Calculated properties

Within transition-state theory on rev-vdW-DF2//r²SCAN+rVV10 (no better than guessing on published processes), the initial uptake of isopropoxodimethylaluminium after the inhibitor acetylacetone (enol) (100 Pa; a full layer wherever it stays) on clean W(110) compared with amorphous SiO2 with an OH density of 4.1 nm⁻² (precursor pressure at the surface 10 Pa) (remark: this method missed its lab check on sticking probabilities; first steps on ideal surfaces, not a film's selectivity; one patch of a glass that a learned potential made; the limits are for a further step that takes 1 s or no time; the reference surface relaxed to a lower form; the slab has a lower form; this approach missed its lab check on selectivity; uptake on SiO2 may be too high; uptake on W(110) is rough) is found to have a minimum log10 ratio of the uptake rate on W(110) to that on SiO2 at 150 °C of -15.7, a minimum log10 ratio of the uptake rate on W(110) to that on SiO2 at 250 °C of -16.5, a minimum log10 ratio of the uptake rate on W(110) to that on SiO2 at 350 °C of -17.0, an upper limit of the common logarithm of the uptake rate on W(110) divided by that on SiO2, 150 °C of -13.0, an upper limit of the common logarithm of the uptake rate on W(110) divided by that on SiO2, 250 °C of -11.9 and an upper limit of the common logarithm of the uptake rate on W(110) divided by that on SiO2, 350 °C of -11.0.